| Formula | Space group | Functional | Result |
|---|---|---|---|
| C2TbVY | #62 | PBE | lattice constant a 6.556 Å; b-axis lattice constant 5.111 Å; length of lattice vector c 9.968 Å |
| GaAl3O6 | Cm | PBEsol | lattice constant a 11.95 Å; b-axis lattice constant 2.960 Å; length of lattice vector c 5.682 Å; theoretical density 4.195 g/cc; average nearest-neighbor distance 1.801 Å; cell angle beta (conventional cell) 103.8 ° |